{"formula": "NaLiCa4Sb2O2", "sg": "Pmm2", "case": "(012) surface", "xc": "r²SCAN+rVV10", "remark": "may be polar", "surface energy [J/m^2]": 0.9}
{"formula": "hexagonal close-packed zirconium(10-12) surface", "xc": "r²SCAN+D4", "surface energy [J/m^2]": 1.9, "expt.": "Zr (α (hcp), P63/mmc): mean surface energy = 1.9 J/m²"}
{"formula": "trigonal Co2Fe7(10-10) surface", "sg": "P-3m1", "xc": "r2SCAN", "surface energy [J/m^2]": 2.8}
{"formula": "tetragonal BeSiB2P4(211) surface", "sg": "I-4", "xc": "r2SCAN", "surface energy [J/m^2]": 1.5}
{"formula": "orthorhombic Bi3BaO4SeI(010) surface", "sg": "Pmn21", "case": "another cut", "xc": "r2SCAN", "surface energy [J/m^2]": 0.4}
{"formula": "monoclinic Ag2Cs3(001) surface", "sg": "C2/m", "xc": "PBEsol", "surface energy [J/m^2]": 0.1}
{"formula": "NOF3", "sg": "Pa-3", "case": "(210) surface", "xc": "r²SCAN+rVV10", "surface energy [J/m^2]": 0.1}
{"formula": "Pd2B", "sg": "Pnnm", "case": "(110) surface", "xc": "r2SCAN", "surface energy [J/m^2]": 1.5}
{"formula": "NiCuBe2", "sg": "Fm-3m", "case": "(111) surface, no spin", "xc": "r2SCAN", "surface energy [J/m^2]": 2.3}
{"formula": "orthorhombic WNb3(111) surface", "sg": "Pmma", "xc": "r2SCAN", "surface energy [J/m^2]": 2.7}
{"formula": "tetragonal AuMg2Ag3Ge2Te8(113) surface", "sg": "P-4", "xc": "r²SCAN+rVV10", "remark": "may be polar", "surface energy [J/m^2]": 0.5}
{"formula": "orthorhombic cesium telluride (Cs2Te)", "sg": "Pnma", "case": "(201) face", "xc": "r²SCAN+rVV10", "remark": "perhaps lowered by a distortion", "surface energy [J/m^2]": 0.3}
{"formula": "PtSn2O6", "sg": "P42/mnm", "case": "(111) surface", "xc": "r2SCAN", "remark": "may be polar", "surface energy [J/m^2]": 1.8}
{"formula": "orthorhombic Hf2BN(111) surface", "sg": "Cmcm", "xc": "r2SCAN", "surface energy [J/m^2]": 2.1}
{"formula": "orthorhombic AlMg2SbN4(010) surface", "sg": "Pmn21", "xc": "r2SCAN", "surface energy [J/m^2]": 1.4}
{"formula": "Ag3VO4", "sg": "I-42m", "case": "(213) surface", "xc": "r2SCAN", "remark": "perhaps lowered by a distortion", "surface energy [J/m^2]": 0.4}
{"formula": "trigonal TiSeS(0001) surface", "sg": "P-3m1", "xc": "r²SCAN+rVV10", "surface energy [J/m^2]": 0.2}
{"formula": "L11 CoPt", "sg": "R-3m", "case": "(01-12) surface", "xc": "r2SCAN", "surface energy [J/m^2]": 1.7}
{"formula": "cubic Al2NiZr3N(100) surface", "sg": "Fd-3m", "case": "no spin", "xc": "PBEsol", "surface energy [J/m^2]": 2.3}
{"formula": "triclinic SnCd3Hg3TlAs3Se12(010) surface", "sg": "P1", "xc": "r²SCAN+rVV10", "remark": "may be polar", "surface energy [J/m^2]": 0.5}
{"formula": "orthorhombic BiLaO2Te(010) surface", "sg": "Cmcm", "xc": "r2SCAN", "surface energy [J/m^2]": 0.6}
{"formula": "monoclinic TiSb2O5(310) surface", "sg": "C2/c", "xc": "r²SCAN+rVV10", "surface energy [J/m^2]": 0.4}
{"formula": "rhombohedral GaNaGeSi2As2(0001) surface", "sg": "R3m", "xc": "r²SCAN+rVV10", "surface energy [J/m^2]": 0.5}
{"formula": "double perovskite MnNiTl2O6(112) surface", "xc": "r²SCAN+U", "surface energy [J/m^2]": 1.1}